Calculated properties

Co4Ga3Sn (R-3m), neutral antisite Co on the Ga sublattice (8-fold site), 32-atom simulation cell | DFT-r2SCAN | D(E) averaged from about 0.4 eV below to about 0.4 eV above EF 0.429 states/eV per atom | spin polarisation near the Fermi level -8.34 % | total spin magnetic moment of the cell 14.69 μ_B | maximum local spin moment 2.241 μ_B
AuAgCuIn (P3m1), (11-20) surface, film thickness 8.9 Å | DFT-HSE06 (remark: doubtful) | D(E) averaged from about 0.2 eV below to about 0.2 eV above EF 0.305 states/eV per atom
Ti3CoZn2 (P4/mmm), (101) surface, 11.5 Å film | DFT-r2SCAN (remark: doubtful) | D(E) averaged from about 0.2 eV below to about 0.2 eV above EF 0.617 states/eV per atom | spin polarisation near the Fermi level 3.72 %
Ti3Pd4 (R-3), substitutional Cu impurity at the Pd site (8-fold site), site fraction 1/16 | vdW-DF3-opt1 | D(E) averaged from about 0.4 eV below to about 0.4 eV above EF 1.083 states/eV per atom
FeGe3 (P-1) | MACE-MPA-0 (machine-learned potential) | Hill-averaged shear modulus GH 27.96 GPa | VRH-averaged elastic modulus E 74.29 GPa | Hill-averaged Poisson ratio 0.328 | longitudinal sound velocity vl (polycrystalline) 3.902 km s⁻¹ | polycrystalline transverse sound velocity 1.972 km s⁻¹ | elastic Debye temperature θD 262.3 K
NpSeO5 (P21/m) | MACE-MPA-0+D3(BJ) (machine-learned potential) | formation energy per atom -2.02 eV per atom
Co2Pt3Ni (P-3m1), (0001) surface, film thickness 19.3 Å | DFT-PBEsol | net spin moment 0.90 μB per atom
InGaAs2 (R-3m), (11-20) surface, film thickness 7.7 Å | DFT-HSE06 | D(E) averaged from about 0.2 eV below to about 0.2 eV above EF 0.179 states/eV per atom
HfTi4C5 (I4/mmm), (110) surface, 6.6 Å film | r2SCAN+rVV10 | D(E) averaged from about 0.2 eV below to about 0.2 eV above EF 0.180 states/eV per atom
Ti2RuZn (P4/mmm), neutral H interstitial, 32-atom simulation cell | DFT-r2SCAN | D(E) averaged from about 0.4 eV below to about 0.4 eV above EF 0.494 states/eV per atom
Ti3Pd5 (P4/mmm), substitutional As impurity at the Ti site (next to 10 Pd and 4 Ti), 16.7% As-doped | DFT-HSE06 | D(E) averaged from about 0.4 eV below to about 0.4 eV above EF 0.494 states/eV per atom
MoW3Te8 (Imm2) | rev-vdW-DF2 | formation energy per atom -0.10 eV per atom
Cd4ZnSeTe4 (R3m) | Stillinger-Weber (force field) | average volume per atom 31.5 Å³/atom
ZrTa2Ir9 (P4/mmm), neutral H interstitial, 24-atom cell, from the pure elements | OFR2 (remark: doubtful: it includes the strain energy of another functional's geometry) | defect formation energy 0.30 eV
InAl3N2P2 (P3m1) | DFT-r2SCAN | formation energy per atom -0.53 eV per atom
Y2AgNi3Ge4 (C222), substitutional Al impurity at the Ge site (site 2 of 3), site fraction 1/12 | SCAN+rVV10 | D(E) averaged from about 0.4 eV below to about 0.4 eV above EF 0.448 states/eV per atom
La2S3 (C2/m), (010) surface, film thickness 12.6 Å | DFT-PBEsol | ionisation energy 4.98 eV
Rh2PdZn3 (P4/mmm), (101) surface, film thickness 11.3 Å | DFT (LDA) | work function 4.13 eV
Ti3Ru (Cmcm), (010) surface, film thickness 4.4 Å | DFT-r2SCAN | D(E) averaged from about 0.2 eV below to about 0.2 eV above EF 1.264 states/eV per atom
Fe3Pd2Pt2Ni2 (Cm) | SevenNet-0 (machine-learned potential) (remark: doubtful: it relaxed to a cell whose proportions differ from the given one's by over 8%) | polycrystalline transverse sound velocity 1.653 km s⁻¹ | elastic Debye temperature θD 235.7 K
YIrBi (P31m) | r2SCAN+SOC | D(E) averaged from about 0.4 eV below to about 0.4 eV above EF 0.461 states/eV per atom
ZrPdAg (P4/nmm), substitutional Mo impurity at the Zr site, site fraction 1/8 | r2SCAN+SOC | substitution energy 1.16 eV
Al7P4As3 (Cm), neutral Al vacancy (site 4 of 7), 42-atom simulation cell | vdW-DF2 | total spin magnetic moment of the cell 2.988 μ_B | maximum local spin moment 0.269 μ_B
orthorhombic AgCNS (Pnnm), Sn substituting for S, 1 in 8 | SOGGA | substitution energy 2.04 eV